DFT results

InGaNAs [Pmc2₁, no. 26], (110) facet, t_film = 9.9 Å / PET-OMAD-S (machine-learned potential) / surface energy σ: 0.66 J/m^2
CoPt3 [I4/mmm], (100) surface, 5.7 Å film / MACE-MPA-0 (machine-learned potential) / surface energy σ: 2.02 J/m^2
SrPtO₃ [R3̄, no. 148], (112̄0) facet, t_film = 5.5 Å / r²SCAN+D3(BJ) / surface energy σ: 1.37 J/m^2
MgZr₂N₃ [Pnma, no. 62], (001) facet, t_film = 14.3 Å / DFT (PBEsol) / surface energy σ: 2.55 J/m^2
HfZr₂NbN₄ [P4/mmm, no. 123], (110) facet, t_film = 4.5 Å / PET-OMat-S (machine-learned potential) / surface energy σ: 1.10 J/m^2
MoRu₂Ni [Imm2, no. 44], (100) facet, t_film = 8.1 Å / DFT (r2SCAN) / surface energy σ: 2.83 J/m^2
K₂CaSn₂S₄ [C2/m, no. 12], (100) facet, t_film = 19.5 Å / DFT (PBEsol) / surface energy σ: 0.29 J/m^2
VSnS₄ [Imma, no. 74], (110) facet, t_film = 7.4 Å / DFT (PBEsol) / surface energy σ: 0.25 J/m^2
RhZnSb [F4̄3m, no. 216], (110) facet, t_film = 17.1 Å / DFT (LDA) (remark: doubtful: it includes the strain energy of another functional's geometry) / surface energy σ: 1.18 J/m^2
TaNbGe [Pnma, no. 62], (001) facet, t_film = 16.9 Å / hybrid DFT (HSE06) (remark: doubtful: it includes the strain energy of another functional's geometry) / surface energy σ: 2.44 J/m^2
V₈Ru [I4/mmm, no. 139], (101) facet, t_film = 8.4 Å / HISS (remark: doubtful: it includes the strain energy of another functional's geometry) / surface energy σ: 2.98 J/m^2
B8 BaO, (101̄0) facet, t_film = 13.0 Å / SevenNet-0+D3(BJ) (machine-learned potential) / surface energy σ: 0.70 J/m^2